DFT (r2SCAN) run on C6Si2V3W in P3m1, 17% unlike-species pairs, P3m1 ordering (remark: doubtful: it includes the strain energy of another functional's geometry) finished: energy measured from that of the P3m1 ordering with an unlike-pair fraction of 0% = -11.57 meV/atom
HSE06+D3(BJ) run on Mo3S4Se2Te2W in P3m1, 8% unlike-species pairs, P3m1 ordering (remark: doubtful: it includes the strain energy of another functional's geometry) finished: energy measured from that of the P3m1 ordering with an unlike-pair fraction of 0% = -0.438 meV/atom
HSE06+D3(BJ) run on S2Se2Te2W3 in P3m1, 4% unlike-species pairs, P3m1 ordering (remark: doubtful: it includes the strain energy of another functional's geometry) finished: energy measured from that of the P3m1 ordering with an unlike-pair fraction of 0% = -3.265 meV/atom
HSE06+D3(BJ) run on S2Se4TaTe2W3 in P3m1, 4% unlike-species pairs, P3m1 ordering (remark: doubtful: it includes the strain energy of another functional's geometry) finished: energy measured from that of the P3m1 ordering with an unlike-pair fraction of 0% = -2.700 meV/atom